Pb2ZrTiO6 (R3m), Ag on Ti's site; DFT (r2SCAN) (remark: this charge state isn't settled); nearest-neighbour distance d_NN of Ag (neighbour: O), charge -1: 2.12 Å; displacement of Ag from the lattice site in charge state -1: 0.09 Å